1. hydroxylated (0001) surface of hexagonal La2O3 with 10.0 OH groups per square nanometer, band of the bend of OH bonded to three La (the 3rd highest in wavenumber of 4 such; 2 modes per cell) at the reacting site before the step O-H* + HfCl4 → O-HfCl3* + HCl, cell covering 1.2 square nanometres: rev-vdW-DF2 (remark: such values missed their lab check in r2SCAN+rVV10; one of several forms of this termination) harmonic wavenumber (intensity-weighted mean) 553 cm-1
2. cubic BN, complex formed by a C dopant on a B site and H at an interstitial site, charge 0, C3v symmetry, local vibrational mode: the 2nd highest of 2, a bend or wag of H across its bonds to C and N, 2-fold degenerate: r²SCAN harmonic wavenumber 1587 cm-1, harmonic wavenumber (from the fewer displacements used to compare functionals) 1592 cm-1, harmonic wavenumber (¹³C in place of ¹²C at the defect's C) 1586 cm-1
3. β-Si3N4(0001) with 6.0 NH2 and 6.0 NH per nm², band of the wag of NH2 bonded to Hf and Si (mixed with the Si-N stretch of NH bonded to Hf and Si; the higher in wavenumber of 2 such; 2 modes per cell) at the reacting site after the step N-H* + N-HfCl3* → (N)2HfCl2* + HCl (earlier: HfCl4 binds at N-H and loses Cl as HCl), 1.5 nm² cell: rev-vdW-DF2 (remark: such values missed their lab check in r2SCAN+rVV10; the product may have lower forms) harmonic wavenumber (intensity-weighted mean) 854 cm-1
4. clean Ru(0001), band of the bend of CH bonded to two C, Pt and Ru (the 8th highest in wavenumber of 8 such; 2 modes per cell) at the reacting site after the step Pt(MeCp)Me3 → C9H15Pt* + H* (Pt(MeCp)Me3 dissociates at a C-H bond of the ring's methyl), cell covering 1.0 square nanometres: rev-vdW-DF2 (remark: such values missed their lab check in r2SCAN+rVV10; the product may have lower forms) harmonic wavenumber (intensity-weighted mean) 711 cm-1